With DFT (PBE), we obtain for manganese ruthenium silicide (Mn3RuSi4) (R3, #146) (pressurized to 4 GPa) a density of states within about 0.2 eV of the Fermi energy of 0.623 states/eV per atom, a spin polarization ratio near the Fermi energy of -50.79 % and a maximum local spin moment of 0.964 μB. With DFT (PBEsol), we obtain for a sheet of VOCl (-2% biaxial strain in its plane) a density of states within about 0.2 eV of the Fermi energy of 0.934 states/eV per atom, a spin polarization ratio near the Fermi energy of 100 %, a maximum local spin moment of 1.850 μB, an E(ε) − E(0) of 8.307 meV atom⁻¹ and a mean normal membrane stress (tension positive) of -2.429 N/m. With SCAN, we obtain for intermetallic Nb3Al5 (Pmmm, #47) a density of states within about 0.2 eV of the Fermi energy of 0.495 states/eV per atom. Calculations on iridium platinum nickel silicide (Ir2PtNiSi4) (Pm, #6) (-2.4% (100) biaxial strain) with BLYP yield a density of states within about 0.2 eV of the Fermi energy of 0.278 states/eV per atom. With PW91, we obtain for sodium germanide (NaGe) (Fd-3m, #227) (remark: doubtful) a density of states within about 0.2 eV of the Fermi energy of 0.354 states/eV per atom. With DFT (PBEsol), we obtain for BiSc2InN4 (P4/mmm) (-2% biaxial strain in the (001) plane) a density of states within about 0.2 eV of the Fermi energy of 0.147 states/eV per atom, an E(ε) − E(0) of 13.24 meV atom⁻¹ and an average in-plane stress (tensile positive) of -8.249 GPa. With DFT (PBE), we obtain for iron palladium boride (FePd3B2) (Fmm2, #42) (same cell size and shape as FeNi3B2) a density of states within about 0.2 eV of the Fermi energy of 0.571 states/eV per atom, a spin polarization ratio near the Fermi energy of -24.85 % and a maximum local spin moment of 1.399 μB. Calculations on intermetallic W2Mo (Fmmm, #69) (uniaxial strain ∥ [100]: +3%) with rSCAN yield a density of states within about 0.2 eV of the Fermi energy of 0.484 states/eV per atom. With DFT (PBEsol), we obtain for cobalt copper silicide (CoCuSi2) (Pmc2_1, #26) a density of states within about 0.2 eV of the Fermi energy of 0.298 states/eV per atom. Calculations on gold copper iron arsenide (AuCuFe2As2) (P-4m2, #115) with DFT (PBE) yield a density of states within about 0.2 eV of the Fermi energy of 0.914 states/eV per atom, a spin polarization ratio near the Fermi energy of -50.12 % and a maximum local spin moment of 2.253 μB. Calculations on intermetallic IrNi2Cu2Al5 (Cm, #8) (+2% (001) biaxial strain) with DFT (r2SCAN) yield a density of states within about 0.2 eV of the Fermi energy of 0.345 states/eV per atom. With revTPSS, we obtain for Ti2CuAl (Cmmm) (at 2 GPa) a density of states within about 0.2 eV of the Fermi energy of 1.016 states/eV per atom and a mean Fermi velocity ⟨v_F⟩ of 3.055 10⁵ m/s. Calculations on intermetallic Ni7Au (Fm-3m, #225) (+4.5% [110]/[001] shear strain) with DFT (PBEsol) yield a density of states within about 0.2 eV of the Fermi energy of 1.665 states/eV per atom, a spin polarization ratio near the Fermi energy of -80.20 %, a maximum local spin moment of 0.703 μB, an E(ε) − E(0) of 9.110 meV atom⁻¹ and a τ_shear of 5.808 GPa. With DFT (PBEsol), we obtain for niobium nitride (Nb2N) (P-3m1, #164) a density of states within about 0.2 eV of the Fermi energy of 0.372 states/eV per atom and a mean Fermi velocity ⟨v_F⟩ of 6.303 10⁵ m/s. Calculations on indium gallium copper oxide (InGaCuO4) (R3m, #160) (uniaxial strain ∥ [0001]: -2%) with PW91 yield a density of states within about 0.2 eV of the Fermi energy of 0.235 states/eV per atom, a spin polarization ratio near the Fermi energy of -91.43 % and a maximum local spin moment of 0.604 μB. With rev-vdW-DF2, we obtain for BaSiN2 (P-6m2, #187) (same cell size and shape as PbSiN2) a density of states within about 0.2 eV of the Fermi energy of 0.618 states/eV per atom and a mean Fermi velocity ⟨v_F⟩ of 4.256 10⁵ m/s. Calculations on TaMoS3Se (P3m1) with DFT (PBE) yield a density of states within about 0.2 eV of the Fermi energy of 0.410 states/eV per atom. With PBEsol+D3(BJ), we obtain for Hg2SbBr (P3m1, #156) a density of states within about 0.2 eV of the Fermi energy of 0.400 states/eV per atom and a mean Fermi velocity ⟨v_F⟩ of 6.561 10⁵ m/s. With DFT (PBEsol), we obtain for niobium tungsten telluride (NbWTe4) (P-6m2, #187) a density of states within about 0.2 eV of the Fermi energy of 0.590 states/eV per atom. With DFT-LDA, we obtain for Y3Si2Br (P-3m1, #164) (same cell size and shape as Y3Si2I) a density of states within about 0.2 eV of the Fermi energy of 0.333 states/eV per atom. With r2SCAN+rVV10, we obtain for RuSe2 (P-3m1) a density of states within about 0.2 eV of the Fermi energy of 1.223 states/eV per atom, a mean Fermi velocity ⟨v_F⟩ of 2.899 10⁵ m/s and an energy relative to the pyrite phase of 336.6 meV atom⁻¹. Calculations on AgCuSn2 (P3m1) (on the lattice of AgCuAl2) with DFT-LDA yield a density of states within about 0.2 eV of the Fermi energy of 0.361 states/eV per atom and a mean Fermi velocity ⟨v_F⟩ of 9.568 10⁵ m/s. Calculations on a sheet of VSnSe4 with WC yield a density of states within about 0.2 eV of the Fermi energy of 0.464 states/eV per atom. With DFT (PBEsol), we obtain for intermetallic LiCo2Tl (P6_3/mmc, #194) a density of states within about 0.2 eV of the Fermi energy of 1.083 states/eV per atom, a spin polarization ratio near the Fermi energy of -60.43 % and a maximum local spin moment of 1.395 μB. Calculations on hcp Hf (P63/mmc) with DFT (PBEsol) yield a density of states within about 0.2 eV of the Fermi energy of 0.794 states/eV per atom, a mean Fermi velocity ⟨v_F⟩ of 3.542 10⁵ m/s, a ħω_p (directional average) of 4.255 eV, a bare in-plane plasma frequency ω_p,ab of 4.172 eV, an intraband plasma frequency ω_p (E ∥ c) of 4.418 eV and a direction-averaged resistivity scaling figure of merit (ρ_0λ) of 13.59 10⁻¹⁶ Ω m². With WC, we obtain for NbMo (Pm-3m) a density of states within about 0.2 eV of the Fermi energy of 0.562 states/eV per atom and a mean Fermi velocity ⟨v_F⟩ of 8.688 10⁵ m/s. Calculations on B2 MgLu (Pm-3m, #221) with DFT-LDA yield a density of states within about 0.2 eV of the Fermi energy of 1.165 states/eV per atom, a mean Fermi velocity ⟨v_F⟩ of 3.498 10⁵ m/s, a ħω_p (directional average) of 4.592 eV and a direction-averaged resistivity scaling figure of merit (ρ_0λ) of 10.26 10⁻¹⁶ Ω m². Calculations on intermetallic PtCo2Ni (P4/mmm, #123) (same cell size and shape as FeCo2Ni) with WC yield a density of states within about 0.2 eV of the Fermi energy of 1.006 states/eV per atom, a mean Fermi velocity ⟨v_F⟩ of 3.489 10⁵ m/s, a spin polarization ratio near the Fermi energy of -52.28 % and a maximum local spin moment of 1.711 μB. Calculations on GaGeSbSe4 (I-4m2) with PW91 yield a density of states within about 0.2 eV of the Fermi energy of 0.290 states/eV per atom. With DFT (PBE), we obtain for B2 CoFe (-1% (001) biaxial strain) a density of states within about 0.2 eV of the Fermi energy of 0.733 states/eV per atom, a mean Fermi velocity ⟨v_F⟩ of 3.841 10⁵ m/s, a spin polarization ratio near the Fermi energy of -57.96 % and a maximum local spin moment of 2.719 μB. When unstrained CoFe (ordered CsCl type, Pm-3m) is measured, the ordered moment is 3.05 μB (for Fe, approximate). Calculations on FeCoB2 (Pmn21) (-0.5% biaxial strain in the (010) plane) with revPBE yield a density of states within about 0.2 eV of the Fermi energy of 0.573 states/eV per atom, a spin polarization ratio near the Fermi energy of -64.71 %, a maximum local spin moment of 1.298 μB, an E(ε) − E(0) of 0.474 meV atom⁻¹ and an average in-plane stress (tensile positive) of -2.062 GPa. With DFT (PBEsol), we obtain for δ-TaN a density of states within about 0.2 eV of the Fermi energy of 0.406 states/eV per atom and a mean Fermi velocity ⟨v_F⟩ of 9.734 10⁵ m/s.